{"formula": "m-hafnium dioxide", "case": "V_O center, defect charge 0, O site with CN = 4, host d(O–Hf) = 2.14–2.25 Å", "xc": "r²SCAN", "remark": "the vacancy's electrons may be shared out unevenly", "Hf QTAIM charge (single atom, 2.1 Å from the defect centre, lower-valued of 2 site types there) [e]": 2.03, "Hf QTAIM charge (single atom, 2.1 Å from the defect centre, higher-valued of 2 site types there) [e]": 2.38, "Hf QTAIM charge (single atom, 2.2 Å from the defect centre, lower-valued of 2 site types there) [e]": 2.43, "Hf QTAIM charge (single atom, 2.2 Å from the defect centre, higher-valued of 2 site types there) [e]": 2.49, "O QTAIM charge (single atom, 2.5 Å from the defect centre, lower-valued of 2 site types there) [e]": -1.37, "O QTAIM charge (single atom, 2.5 Å from the defect centre, higher-valued of 2 site types there) [e]": -1.31}
{"formula": "α-cristobalite SiO2(101) slab with single (Q3) silanols at a coverage of 4.9 nm⁻²", "case": "Hf atom (in Cl3H2Hf2O3; bonded to 2 O and 3 Cl) of the adsorbed product of the step Hf-O-H* + HfCl4 → Hf-O-HfCl3* + HCl (earlier: HfCl4 binds at O-H and loses Cl as HCl, then H2O replaces the grafted group's Cl with OH, releasing HCl (three times)), areal coverage of 0.61 per square nanometer", "xc": "r²SCAN on r²SCAN+rVV10 geometries", "remark": "the product may have lower forms", "net Bader charge of the hafnium atom in the ground state [e]": 2.44, "QTAIM charge of Hf in the presence of the core hole, including the hole's charge [e]": 2.50, "Bader electrons gained by the adsorbate upon core-hole creation (overestimates the charge transfer)": 0.11}
{"formula": "HZO", "sg": "Pc, monoclinic", "case": "V_O center, polar orthorhombic phase, Hf and Zr in alternate (001) planes, charge 0, on the O site with 2 Hf at 2.12 to 2.24 Å and 2 Zr at 2.15 to 2.26 Å, atom: Hf with 6 O at 2.05 to 2.22 Å, 2.1 Å from the defect", "xc": "r²SCAN", "remark": "the vacancy's electrons may be shared out unevenly", "net Bader charge on Hf in the ground state [e]": 2.39, "Hf Bader charge variation ΔQ with respect to the perfect lattice [e]": -0.27}
{"formula": "TiN(111)/m-HfO2(001)/TiN(111) stack", "case": "Hf atom (bonded to 6 O at 1.99 to 2.36 Å; 2.7 Å into the monoclinic HfO2(001) from the electrode's outer plane) in a stack", "xc": "r²SCAN", "remark": "one small model of the interface", "ground-state net Bader charge on the hafnium atom [e]": 2.53, "number of electrons gained by the core-ionized atom in bands within ~1 eV of E_F": 0.69}
{"formula": "β-Si3N4(0001) surface with 6.0 NH2 and 6.0 NH groups per nm²", "case": "Hf atom (in ClH7HfN3Si; bonded to 3 N, and to 4 N of the surface) of the adsorbed product of the step Hf-N-H* + SiH2Cl2 → Hf-N-SiH2Cl* + HCl (earlier: HfCl4 binds at N-H and loses Cl as HCl, then NH3 replaces the grafted group's Cl with NH2, releasing HCl (three times)), areal coverage of 0.67 per square nanometer", "xc": "r²SCAN on r²SCAN+rVV10 geometries", "remark": "the product may have lower forms", "net Bader charge of the hafnium atom in the ground state [e]": 2.48, "QTAIM charge of Hf in the presence of the core hole, including the hole's charge [e]": 2.51, "Bader electrons gained by the adsorbate upon core-hole creation (overestimates the charge transfer)": 0.49}
{"formula": "Ti3AlC(001)/a-HfO2/Ti3AlC(001) MIM structure", "case": "Hf atom (bonded to 7 O at 2.03 to 2.32 Å; 4.8 Å into the amorphous HfO2 from the electrode's outer plane) in a stack", "xc": "r²SCAN", "remark": "one small model of the interface; the stack's own moments are left out", "ground-state net Bader charge on the hafnium atom [e]": 2.71}